formula	system	theory	remark	Rh 3d5/2 core-level binding energy relative to E_F (calibrated against one experimental peak) [eV]	Rh 3d5/2 binding energy shift relative to the substrate peak [eV]	initial-state term of ΔE_B(Rh 3d5/2) relative to the substrate line [eV]	core-hole screening contribution to the Rh 3d5/2 BE shift relative to the substrate signal [eV]
bare (111)-oriented rhodium surface	surface Rh atom (bonded to 9 Rh, and to C of the adsorbate; 0.1 Å above the adsorbate-free surface's top heavy atom; one of 4 alike) beside intact adsorbed dicobalt hexacarbonyl tert-butylacetylene, adsorbed at an areal density of 1.01/nm²	r2SCAN ΔSCF on r2SCAN+rVV10 geometries	its lab check passed, but had no case like this; at best metastable, as a reacted form is lower	307.02	-0.20	-0.36	0.16